Computed values

| formula | symmetry | system | functional | electron affinity (EA) [eV] |
|---|---|---|---|---|
| Al6PAs5 | Cm | (010) surface, 12.0 Å film | hybrid DFT (HSE06) | 4.2 |